DFT results

Crystal & Symmetry & System & Theory & Result \\
\hline
Pb$_3$MgS$_4$ & Cmmm & - & hybrid DFT (HSE06) & onset of the high-absorption region (α ≥ 10/μm) 2.467 eV; reflectivity at 589 nm 32.73 %; index of refraction at 589 nm 3.658; index of refraction at 193 nm 1.134; Im(ñ) at 193 nm 2.103 \\
GaBr$_2$ & C2/m & - & DD-PBE0 & onset of the high-absorption region (α ≥ 10/μm) 4.442 eV; reflectivity at 589 nm 11.04 %; index of refraction at 589 nm 1.995; Im(ñ) at 589 nm 0.000; index of refraction at 193 nm 2.405; Im(ñ) at 193 nm 0.660 \\
AlSn$_2$TaO$_6$ & Fm$\bar{3}$m & fixed ScSn$_2$TaO$_6$ cell & hybrid DFT (HSE06) & onset of the high-absorption region (α ≥ 10/μm) 3.442 eV; reflectivity at 589 nm 20.34 %; index of refraction at 589 nm 2.643; index of refraction at 193 nm 1.891; Im(ñ) at 193 nm 2.522 \\
Pb$_4$HgO$_5$ & I4/m & - & hybrid DFT (HSE06) & onset of the high-absorption region (α ≥ 10/μm) 2.026 eV; reflectivity at 589 nm 34.45 %; index of refraction at 589 nm 3.740; Im(ñ) at 589 nm 0.594; index of refraction at 193 nm 2.033; Im(ñ) at 193 nm 1.769 \\
TeSe3O8 & Pm & +2% uniaxial strain along [010] & DD-r2SCANH & onset of the high-absorption region (α ≥ 10/μm) 5.937 eV; reflectivity at 589 nm 11.09 %; index of refraction at 589 nm 1.998; Im(ñ) at 589 nm 0.000; index of refraction at 193 nm 3.087; Im(ñ) at 193 nm 0.676 \\
CsK2TlCl4 & P2/m & +1.5% biaxial strain in the (010) plane & TASK & onset of the high-absorption region (α ≥ 10/μm) 6.458 eV; reflectivity at 589 nm 4.774 %; index of refraction at 589 nm 1.559; Im(ñ) at 589 nm 0.000; index of refraction at 193 nm 2.048; Im(ñ) at 193 nm 0.115 \\
HfZrTiPtS$_8$ & P2/m & - & SOGGA11 & onset of the high-absorption region (α ≥ 10/μm) 1.382 eV; reflectivity at 589 nm 44.16 %; index of refraction at 589 nm 3.445; Im(ñ) at 589 nm 2.218; index of refraction at 193 nm 1.786; Im(ñ) at 193 nm 1.630 \\
AgP$_3$O$_8$ & C2/m & - & SCAN+rVV10 & onset of the high-absorption region (α ≥ 10/μm) 6.713 eV; reflectivity at 589 nm 7.174 %; index of refraction at 589 nm 1.732; Im(ñ) at 589 nm 0.000; index of refraction at 193 nm 1.999; Im(ñ) at 193 nm 0.083 \\